First-principles data

compound & space group & theory & calculated minimum direct band gap [eV] \\
\hline
ScCrF$_5$ & C2/c & r²SCAN+rVV10 & 2.35 \\
LiTlHgSe$_2$ & I$\bar{4}$m2 & HSE06 hybrid DFT & 1.90 \\